Relaxed structures from a DFT study of Nb at the coincidence interface of Ru(0001) with O-terminated α-quartz SiO2(0001)

They can include metastable forms and reference structures, such as a clean host or a free molecule. Learned potentials proposed many of the starting structures, and made any amorphous part.

A periodic cell (NbO48Ru90Si20), relaxed in r2SCAN with the first 25 atoms held:
159
Lattice="9.4652 2.342 0 -6.7608 7.0261 0 0.3336 -0.0335 25.4261" pbc="T T T"
Si 2.09 1.326 21.896
Si 6.592 3.058 21.914
Si 3.557 6.033 21.892
Si -1.089 5.077 21.99
O 6.552 4.449 22.728
O 3.452 4.636 22.679
O 1.813 2.608 22.83
O -4.709 7.048 22.891
O 6.249 1.89 23.028
O -1.665 6.231 23.013
O 3.222 7.204 22.991
O -0.812 3.856 23.058
Ru -3.401 7.061 24.588
Ru -0.599 7.055 24.646
Ru 7.449 2.318 24.739
Ru -0.624 2.4 24.715
Ru 2.076 2.408 24.726
Ru 4.856 2.367 24.683
Ru -1.95 4.682 24.677
Ru 0.694 4.678 24.705
Ru 3.458 4.68 24.659
Ru 6.185 4.686 24.655
Ru 2.101 7.044 24.679
Ru -5.979 7.071 24.673
Ru 4.692 7.06 24.674
Ru 1.762 0.839 1.29
Ru -2.319 3.185 1.301
Ru 0.4 3.182 1.324
Ru 3.116 3.185 1.304
Ru 5.806 3.209 1.317
Ru 8.522 3.18 1.296
Ru -3.661 5.545 1.263
Ru -0.96 5.548 1.285
Ru 1.752 5.527 1.276
Ru 4.46 5.532 1.279
Ru -2.3 7.864 1.279
Ru 0.4 7.867 1.327
Ru 3.087 7.879 1.304
Ru 0.4 0.084 3.435
Ru -0.954 2.416 3.445
Ru 1.762 2.418 3.431
Ru 4.453 2.418 3.432
Ru 7.168 2.426 3.442
Ru -2.315 4.764 3.419
Ru 0.405 4.77 3.423
Ru 3.107 4.763 3.431
Ru 5.797 4.772 3.431
Ru -3.649 7.104 3.428
Ru -0.954 7.103 3.43
Ru 1.754 7.098 3.449
Ru 4.458 7.1 3.422
Ru 1.764 0.867 5.575
Ru -2.305 3.211 5.565
Ru 0.404 3.212 5.569
Ru 3.113 3.211 5.565
Ru 5.804 3.211 5.578
Ru 8.518 3.205 5.579
Ru -3.656 5.554 5.566
Ru -0.949 5.553 5.581
Ru 1.756 5.551 5.572
Ru 4.458 5.556 5.586
Ru -2.303 7.892 5.563
Ru 0.401 7.89 5.572
Ru 3.108 7.89 5.578
Ru 0.415 0.104 7.696
Ru -0.951 2.437 7.698
Ru 1.758 2.436 7.702
Ru 4.466 2.426 7.722
Ru 7.163 2.435 7.699
Ru -2.291 4.778 7.704
Ru 0.394 4.784 7.699
Ru 3.112 4.783 7.711
Ru 5.805 4.774 7.708
Ru -3.638 7.126 7.715
Ru -0.957 7.125 7.702
Ru 1.748 7.128 7.727
Ru 4.47 7.113 7.701
Ru -2.304 3.214 9.82
Ru 0.387 3.214 9.815
Ru 3.124 3.233 9.845
Ru 8.521 3.227 9.807
Ru -3.638 5.584 9.842
Ru 1.763 5.592 9.824
Ru 3.107 7.893 9.79
Ru 1.808 0.888 9.856
Ru 5.793 3.216 9.859
Ru -0.947 5.604 9.855
Ru 4.431 5.563 9.858
Ru -2.292 7.902 9.917
Ru 0.418 7.879 9.883
Ru 0.405 0.1 11.778
Ru 1.733 2.492 11.85
Ru 7.191 2.516 11.838
Ru 0.415 4.744 11.805
Ru 4.462 7.17 11.848
Ru -0.936 2.403 11.873
Ru 4.44 2.592 11.95
Ru -2.29 4.697 11.862
Ru 3.02 4.799 11.911
Ru 5.8 4.853 11.892
Ru -3.73 7.022 12.027
Ru -0.865 7.069 12.009
Nb 1.702 7.323 12.335
O -2.253 7.991 13.349
O -2.994 3.662 13.554
O 1.417 4.437 13.606
O 2.265 8.905 13.624
O -4.518 5.761 13.711
O -0.949 2.097 13.835
O 3.873 3.33 13.805
O 0.363 6.819 13.836
Si -0.337 0.848 14.631
Si 4.458 2.081 14.629
Si -3.701 4.672 14.614
Si 0.985 5.566 14.701
O 1.176 1.217 15.073
O 5.94 2.457 15.131
O 2.272 6.233 15.406
O -2.554 5.393 15.5
O 4.852 6.137 15.617
O 0.012 4.951 15.803
O 3.612 1.51 15.869
O 8.375 2.766 15.997
Si 2.089 1.31 16.4
Si 3.483 5.994 16.445
Si 6.867 2.447 16.456
Si -1.415 4.91 16.544
O -1.664 3.403 17.042
O 3.329 4.529 17.096
O -0.02 8.001 17.087
O -4.796 6.983 17.249
O 1.681 2.544 17.364
O 6.453 3.557 17.56
O 3.429 7.062 17.642
O -1.415 5.903 17.815
Si 2.394 3.754 18.169
Si 7.186 4.84 18.229
Si -0.768 7.289 18.326
Si -5.485 6.045 18.368
O 1.269 4.709 18.839
O 4.815 1.181 18.908
O 6.083 5.69 19.035
O 2.681 9.049 19.061
O -1.101 2.056 19.24
O 3.306 3.239 19.38
O -4.33 5.734 19.458
O 0.341 7.057 19.471
Si 1.164 5.798 20.042
Si -0.409 0.866 20.088
Si 4.312 2.191 20.057
Si -3.556 4.499 20.156
O 2.632 6.191 20.566
O 0.977 1.357 20.731
O 5.542 3.008 20.692
O -2.109 4.902 20.757
O 3.55 1.354 21.2
O 8.052 2.739 21.265
O 0.366 5.304 21.351
O 5.056 6.311 21.394

A periodic cell (NbO48Ru90Si20), relaxed in r2SCAN with the first 25 atoms held:
159
Lattice="9.4652 2.342 0 -6.7608 7.0261 0 0.3336 -0.0335 25.4261" pbc="T T T"
Si 2.09 1.326 21.896
Si 6.592 3.058 21.914
Si 3.557 6.033 21.892
Si -1.089 5.077 21.99
O 6.552 4.449 22.728
O 3.452 4.636 22.679
O 1.813 2.608 22.83
O -4.709 7.048 22.891
O 6.249 1.89 23.028
O -1.665 6.231 23.013
O 3.222 7.204 22.991
O -0.812 3.856 23.058
Ru -3.401 7.061 24.588
Ru -0.599 7.055 24.646
Ru 7.449 2.318 24.739
Ru -0.624 2.4 24.715
Ru 2.076 2.408 24.726
Ru 4.856 2.367 24.683
Ru -1.95 4.682 24.677
Ru 0.694 4.678 24.705
Ru 3.458 4.68 24.659
Ru 6.185 4.686 24.655
Ru 2.101 7.044 24.679
Ru -5.979 7.071 24.673
Ru 4.692 7.06 24.674
Ru 1.755 0.838 1.289
Ru -2.324 3.183 1.298
Ru 0.394 3.18 1.32
Ru 3.11 3.184 1.303
Ru 5.8 3.207 1.317
Ru 8.515 3.183 1.293
Ru -3.668 5.544 1.262
Ru -0.968 5.545 1.286
Ru 1.747 5.525 1.279
Ru 4.455 5.529 1.279
Ru -2.308 7.863 1.277
Ru 0.393 7.867 1.326
Ru 3.08 7.876 1.31
Ru 0.388 0.084 3.43
Ru 1.746 2.413 3.428
Ru 4.438 2.415 3.432
Ru 7.151 2.426 3.44
Ru -2.329 4.762 3.415
Ru 0.391 4.764 3.42
Ru 3.091 4.757 3.434
Ru 5.784 4.765 3.429
Ru -3.666 7.102 3.428
Ru -0.97 7.103 3.43
Ru 1.736 7.093 3.431
Ru 4.447 7.099 3.422
Ru -0.97 2.415 3.458
Ru 1.736 0.863 5.588
Ru -2.327 3.206 5.562
Ru 0.379 3.206 5.569
Ru 3.087 3.205 5.57
Ru 5.783 3.202 5.593
Ru 8.492 3.204 5.568
Ru -0.975 5.548 5.578
Ru 1.732 5.547 5.569
Ru -3.683 5.553 5.564
Ru 4.431 5.55 5.565
Ru -2.327 7.888 5.569
Ru 0.374 7.886 5.564
Ru 3.085 7.889 5.574
Ru 0.38 0.099 7.692
Ru -0.982 2.43 7.713
Ru 1.721 2.423 7.704
Ru 4.43 2.419 7.73
Ru 7.133 2.432 7.703
Ru -2.329 4.778 7.686
Ru 0.366 4.775 7.691
Ru 3.081 4.772 7.713
Ru 5.77 4.763 7.685
Ru -3.677 7.131 7.722
Ru -0.993 7.126 7.711
Ru 1.72 7.125 7.703
Ru 4.427 7.107 7.7
Ru -2.341 3.196 9.781
Ru 0.334 3.182 9.822
Ru 3.082 3.226 9.849
Ru 8.475 3.255 9.833
Ru 4.409 5.548 9.843
Ru -3.7 5.585 9.818
Ru -0.982 5.58 9.831
Ru 1.739 5.563 9.813
Ru 0.349 7.888 9.835
Ru 3.066 7.896 9.802
Ru 1.734 0.871 9.873
Ru 5.773 3.209 9.872
Ru -2.345 7.89 9.911
Ru 0.327 0.06 11.838
Ru -2.319 4.74 11.789
Ru 0.394 4.75 11.809
Ru 1.68 7.143 11.839
Ru 4.436 7.165 11.834
Ru 1.692 2.425 11.868
Ru 7.15 2.464 11.876
Ru 2.973 4.758 11.906
Ru 5.772 4.808 11.875
Ru 4.407 2.579 11.955
Ru -3.762 7.029 12.03
Ru -0.865 7.066 12.002
Nb -1.065 2.516 12.425
O -2.201 8.005 13.384
O -2.727 3.539 13.529
O 1.552 4.495 13.571
O -4.381 5.587 13.665
O 0.542 6.909 13.657
O 2.509 9.074 13.722
O 4.083 3.385 13.837
O -0.579 2.247 14.246
Si 4.687 2.125 14.633
Si -3.534 4.54 14.576
Si 1.138 5.71 14.6
Si -0.014 0.841 14.837
O 6.226 2.437 15.037
O 1.526 1.095 15.237
O 2.414 6.287 15.388
O -2.481 5.352 15.484
O 5.002 5.958 15.512
O 0.098 5.154 15.694
O 3.921 1.646 15.97
O 8.617 2.751 16.15
Si 7.055 2.487 16.439
Si 3.664 6.191 16.392
Si 2.39 1.541 16.515
Si -1.274 4.994 16.51
O 1.908 2.965 17.101
O -1.45 3.494 17.068
O 0.093 8.086 17.138
O 3.813 7.558 17.213
O 6.55 3.671 17.421
O 3.498 4.983 17.433
O 2.224 0.485 17.704
O -1.354 6.011 17.759
Si -2.172 2.56 18.173
Si 2.481 4 18.199
Si -0.731 7.384 18.329
Si -5.316 6.27 18.374
O 4.845 1.281 18.88
O 1.239 4.8 18.863
O 6.164 5.722 18.976
O 2.74 9.018 19.067
O -1.055 2.032 19.21
O 3.268 3.279 19.394
O -4.287 5.728 19.487
O 0.31 7.133 19.535
Si -0.4 0.84 20.078
Si 4.295 2.237 20.053
Si -3.532 4.472 20.143
Si 1.142 5.869 20.079
O 2.625 6.231 20.575
O 0.964 1.348 20.75
O 5.516 3.046 20.714
O -2.091 4.873 20.758
O 3.539 1.363 21.175
O 8.035 2.724 21.236
O 0.372 5.342 21.386
O 5.056 6.261 21.355

A slab (NbO48Ru90Si20), relaxed in r2SCAN with the first 25 atoms held:
159
Lattice="9.4652 2.342 0 -6.7608 7.0261 0 0 0 37.14" pbc="T T F"
Si 2.09 1.326 15.209
Si 6.592 3.058 15.228
Si 3.557 6.033 15.206
Si -1.089 5.077 15.303
O 6.552 4.449 16.041
O 3.452 4.636 15.992
O 1.813 2.608 16.143
O -4.709 7.048 16.205
O 6.249 1.89 16.342
O -1.665 6.231 16.326
O 3.222 7.204 16.305
O -0.812 3.856 16.372
Ru -3.401 7.061 17.901
Ru -0.624 2.4 18.028
Ru 2.076 2.408 18.04
Ru 4.856 2.367 17.996
Ru -1.95 4.682 17.99
Ru 0.694 4.678 18.018
Ru 3.458 4.68 17.973
Ru 6.185 4.686 17.969
Ru 2.101 7.044 17.993
Ru -5.979 7.071 17.987
Ru -0.599 7.055 17.959
Ru 4.692 7.06 17.988
Ru 7.449 2.318 18.052
O -1.026 1.621 6.495
O 3.569 2.665 6.603
O -4.176 4.891 6.572
O 0.577 6.062 6.557
O -0.007 7.232 7.5
O -1.489 2.716 7.586
O 3.102 3.802 7.646
O -4.786 6.008 7.565
Si -0.61 1.425 8.046
Si 4.046 2.576 8.148
Si 0.897 6.045 8.142
Si -3.847 4.816 8.152
O 0.889 1.577 8.556
O 5.558 2.834 8.576
O 2.34 6.384 8.732
O -2.421 5.198 8.752
O 8.151 2.681 8.999
O 4.93 6.062 9.121
O 3.422 1.506 9.181
O 0.184 5.006 9.152
Si 6.695 2.538 9.676
Si 1.921 1.337 9.766
Si -1.275 4.866 9.831
Si 3.466 5.97 9.805
O -0.183 8.069 10.275
O -1.437 3.364 10.4
O 3.209 4.478 10.377
O -4.974 6.907 10.443
O 1.647 2.444 10.917
O 6.555 3.588 10.902
O -1.411 5.904 11.07
O 3.396 6.968 11.071
Si 2.36 3.742 11.55
Si -2.201 2.536 11.563
Si -0.808 7.317 11.564
Si -5.544 6.021 11.676
O 1.245 4.707 12.208
O -1.981 8.201 12.215
O 6.136 5.782 12.27
O 2.642 9.064 12.371
O -1.115 2.093 12.668
O 3.359 3.319 12.732
O -4.345 5.785 12.749
O 0.355 7.097 12.669
Si 1.145 5.861 13.341
Si -0.417 0.859 13.433
Si 4.317 2.203 13.368
Si -3.562 4.538 13.434
O 2.601 6.241 13.905
O 0.984 1.334 14.049
O 5.573 2.99 13.991
O -2.129 4.922 14.083
O 3.552 1.375 14.519
O 8.068 2.717 14.624
O 5.039 6.295 14.646
O 0.337 5.393 14.657
Ru -0.61 0.802 20.035
Ru 2.095 0.802 20.028
Ru -1.986 3.145 20.042
Ru 3.447 3.146 20.046
Ru -3.327 5.505 20.005
Ru -0.628 5.506 20.025
Ru 2.084 5.486 20.018
Ru 4.794 5.493 20.02
Ru -1.968 7.826 20.019
Ru 3.419 7.839 20.049
Ru 0.735 3.143 20.062
Ru 6.14 3.169 20.057
Ru 0.732 7.831 20.068
Ru -0.624 2.369 22.186
Ru 2.091 2.371 22.188
Ru 4.784 2.369 22.171
Ru 7.499 2.381 22.186
Ru -1.984 4.719 22.158
Ru 0.739 4.718 22.169
Ru 3.437 4.717 22.177
Ru 6.13 4.724 22.174
Ru 2.083 7.047 22.173
Ru -6.029 7.064 22.179
Ru -3.319 7.058 22.166
Ru -0.624 7.058 22.169
Ru 4.79 7.054 22.166
Ru -0.617 0.812 24.325
Ru 2.087 0.811 24.323
Ru -1.974 3.154 24.318
Ru 0.732 3.155 24.322
Ru 3.437 3.155 24.319
Ru 6.141 3.152 24.324
Ru -3.324 5.497 24.315
Ru -0.622 5.498 24.313
Ru 2.083 5.495 24.325
Ru 4.787 5.501 24.318
Ru -1.973 7.837 24.325
Ru 0.731 7.838 24.322
Ru 3.435 7.835 24.322
Ru -0.62 2.368 26.448
Ru 4.789 2.367 26.447
Ru -1.967 4.714 26.447
Ru 0.737 4.72 26.445
Ru 3.431 4.72 26.449
Ru 6.136 4.715 26.447
Ru -6.034 7.063 26.449
Ru -3.318 7.061 26.445
Ru 4.788 7.064 26.449
Ru 2.085 2.375 26.469
Ru 7.5 2.373 26.462
Ru -0.623 7.063 26.457
Ru 2.082 7.053 26.457
Ru -0.609 0.821 28.607
Ru 2.084 0.817 28.599
Ru -1.977 3.152 28.577
Ru 0.738 3.156 28.6
Ru 3.436 3.151 28.598
Ru 6.147 3.154 28.586
Ru -3.317 5.495 28.578
Ru -0.62 5.503 28.586
Ru 2.086 5.485 28.607
Ru 4.79 5.503 28.576
Ru -1.983 7.843 28.609
Ru 0.733 7.839 28.597
Ru 3.433 7.835 28.587
Ru -0.68 2.374 30.65
Ru -1.944 4.723 30.629
Ru 6.132 4.689 30.63
Ru -3.293 7.011 30.65
Ru 4.771 7.08 30.63
Ru 4.842 2.362 30.65
Ru 7.503 2.397 30.653
Ru 0.719 4.765 30.65
Ru 3.465 4.769 30.651
Ru -6.065 7.02 30.651
Ru 2.103 7.041 30.652
Ru -0.644 7.055 30.652
Nb 2.085 2.377 30.763

A slab (NbO48Ru90Si20), relaxed in r2SCAN with the first 25 atoms held:
159
Lattice="9.4652 2.342 0 -6.7608 7.0261 0 0 0 37.14" pbc="T T F"
Si 2.09 1.326 15.209
Si 6.592 3.058 15.228
Si 3.557 6.033 15.206
Si -1.089 5.077 15.303
O 6.552 4.449 16.041
O 3.452 4.636 15.992
O 1.813 2.608 16.143
O -4.709 7.048 16.205
O 6.249 1.89 16.342
O -1.665 6.231 16.326
O 3.222 7.204 16.305
O -0.812 3.856 16.372
Ru -3.401 7.061 17.901
Ru -0.624 2.4 18.028
Ru 2.076 2.408 18.04
Ru 4.856 2.367 17.996
Ru -1.95 4.682 17.99
Ru 0.694 4.678 18.018
Ru 3.458 4.68 17.973
Ru 6.185 4.686 17.969
Ru 2.101 7.044 17.993
Ru -5.979 7.071 17.987
Ru -0.599 7.055 17.959
Ru 4.692 7.06 17.988
Ru 7.449 2.318 18.052
O -1.026 1.623 6.495
O 3.569 2.664 6.603
O -4.175 4.889 6.57
O 0.577 6.061 6.556
O -0.006 7.232 7.499
O -1.488 2.717 7.586
O 3.103 3.801 7.645
O -4.784 6.007 7.562
Si -0.609 1.426 8.046
Si 4.047 2.575 8.147
Si 0.898 6.045 8.141
Si -3.846 4.816 8.15
O 0.89 1.578 8.555
O 5.559 2.834 8.575
O 2.342 6.383 8.73
O -2.42 5.199 8.75
O 8.152 2.682 8.999
O 4.932 6.063 9.121
O 3.423 1.506 9.181
O 0.185 5.007 9.151
Si 6.696 2.538 9.676
Si 1.922 1.338 9.766
Si -1.274 4.867 9.83
Si 3.467 5.97 9.804
O -0.182 8.07 10.274
O -1.436 3.365 10.4
O 3.21 4.479 10.377
O -4.974 6.907 10.443
O 1.648 2.445 10.916
O 6.555 3.589 10.901
O -1.411 5.905 11.069
O 3.396 6.968 11.07
Si 2.36 3.742 11.549
Si -2.2 2.536 11.562
Si -0.808 7.318 11.564
Si -5.544 6.022 11.675
O 1.245 4.708 12.207
O -1.981 8.203 12.214
O 6.136 5.783 12.27
O 2.641 9.064 12.37
O -1.114 2.093 12.667
O 3.359 3.32 12.732
O -4.346 5.785 12.749
O 0.354 7.097 12.67
Si 1.145 5.861 13.34
Si -0.417 0.859 13.433
Si 4.316 2.203 13.368
Si -3.562 4.538 13.433
O 2.601 6.241 13.905
O 0.984 1.334 14.049
O 5.573 2.99 13.991
O -2.129 4.923 14.083
O 3.552 1.375 14.519
O 8.068 2.717 14.624
O 5.039 6.295 14.645
O 0.337 5.393 14.656
Ru -0.611 0.802 20.038
Ru 2.095 0.801 20.028
Ru -1.987 3.144 20.04
Ru 3.447 3.147 20.047
Ru -3.329 5.505 20.003
Ru -0.628 5.506 20.024
Ru 2.084 5.487 20.02
Ru 4.795 5.492 20.021
Ru -1.967 7.826 20.018
Ru 3.419 7.838 20.049
Ru 0.734 3.143 20.063
Ru 6.14 3.17 20.056
Ru 0.733 7.83 20.068
Ru -0.624 2.37 22.189
Ru 2.089 2.37 22.18
Ru 4.781 2.369 22.169
Ru 7.498 2.38 22.19
Ru -1.986 4.72 22.157
Ru 0.739 4.72 22.167
Ru 3.438 4.716 22.177
Ru 6.131 4.723 22.182
Ru 2.084 7.049 22.179
Ru -6.028 7.064 22.183
Ru -3.317 7.057 22.162
Ru -0.625 7.054 22.168
Ru 4.792 7.053 22.166
Ru -0.618 0.812 24.342
Ru 2.094 0.815 24.316
Ru -1.98 3.158 24.313
Ru 0.738 3.159 24.315
Ru 3.434 3.156 24.323
Ru 6.131 3.158 24.318
Ru -3.328 5.501 24.316
Ru -0.624 5.492 24.312
Ru 2.086 5.497 24.325
Ru 4.787 5.496 24.323
Ru -1.97 7.836 24.32
Ru 0.731 7.829 24.312
Ru 3.436 7.828 24.316
Ru -0.619 2.394 26.434
Ru 7.474 2.364 26.435
Ru -6.01 7.047 26.434
Ru 2.072 2.368 26.459
Ru 4.789 2.374 26.456
Ru -1.978 4.717 26.454
Ru 0.731 4.715 26.453
Ru 3.437 4.716 26.465
Ru 6.152 4.709 26.455
Ru -3.32 7.062 26.456
Ru -0.617 7.052 26.454
Ru 2.086 7.072 26.456
Ru 4.787 7.059 26.455
Ru 2.112 0.819 28.607
Ru 3.428 3.147 28.596
Ru -1.991 3.175 28.607
Ru 0.757 3.172 28.607
Ru 6.115 3.168 28.606
Ru -3.329 5.505 28.604
Ru -0.624 5.487 28.603
Ru 2.082 5.509 28.595
Ru 4.801 5.493 28.595
Ru -1.96 7.84 28.604
Ru 0.724 7.813 28.607
Ru 3.44 7.81 28.607
Nb -0.619 0.813 28.66
Ru 3.437 4.718 30.641
Ru -0.618 2.413 30.691
Ru 2.078 2.369 30.653
Ru 4.77 2.383 30.65
Ru 7.459 2.359 30.691
Ru -1.991 4.72 30.651
Ru 0.75 4.727 30.651
Ru 6.15 4.714 30.651
Ru -5.995 7.037 30.691
Ru -0.613 7.04 30.651
Ru 4.789 7.038 30.651
Ru -3.311 7.076 30.651
Ru 2.083 7.068 30.651
